{"formula": "Bi2Ge3Se6", "sg": "R3m", "xc": "r²SCAN", "magnetization M [Bohr magnetons per atom]": 0.00}
{"formula": "CaNi4As3", "sg": "Pnma", "xc": "r²SCAN", "magnetization M [Bohr magnetons per atom]": 0.00}
{"formula": "ScFeGe", "sg": "P-62m", "xc": "r²SCAN", "magnetization M [Bohr magnetons per atom]": 0.00}
{"formula": "Cs2LiScCl6", "sg": "R-3m", "xc": "r²SCAN", "magnetization M [Bohr magnetons per atom]": 0.00}
{"formula": "CrBeLa3S7", "sg": "P6_3, No. 173", "xc": "r²SCAN", "magnetization M [Bohr magnetons per atom]": 0.00}
{"formula": "Ca2H3Cl", "sg": "P-3m1", "xc": "r²SCAN", "magnetization M [Bohr magnetons per atom]": 0.00}
{"formula": "Ga16Ru7Zr6", "sg": "Fm-3m, No. 225", "xc": "r²SCAN", "magnetization M [Bohr magnetons per atom]": 0.00}
{"formula": "Ni3Ca2O8", "sg": "C2/m, No. 12", "xc": "r²SCAN+U", "magnetization M [Bohr magnetons per atom]": 0.00}
{"formula": "VGdO3", "sg": "Pnma, No. 62", "xc": "r²SCAN+U", "magnetization M [Bohr magnetons per atom]": 1.00}
{"formula": "chalcopyrite cadmium tin diarsenide", "sg": "I-42d, No. 122", "xc": "r²SCAN", "magnetization M [Bohr magnetons per atom]": 0.00}
{"formula": "PtLa2", "sg": "P4/mmm, No. 123", "xc": "r²SCAN", "remark": "the magnetic order is undecided", "magnetization M [Bohr magnetons per atom]": 0.06}
{"formula": "Li5Mn3Ti2O10", "sg": "P-1", "xc": "r²SCAN+U", "magnetization M [Bohr magnetons per atom]": 0.00}
{"formula": "Mn5Sr5O13", "sg": "P4/m, No. 83", "xc": "HSE", "magnetization M [Bohr magnetons per atom]": 0.00}
{"formula": "WHfN2", "sg": "Pnma, No. 62", "xc": "r²SCAN", "magnetization M [Bohr magnetons per atom]": 0.00}
{"formula": "Fe7Li4O12", "sg": "C2/m, No. 12", "xc": "r²SCAN+U", "magnetization M [Bohr magnetons per atom]": 0.00}
{"formula": "YGd3O6", "sg": "Ia-3, No. 206", "xc": "HSE", "magnetization M [Bohr magnetons per atom]": 0.00}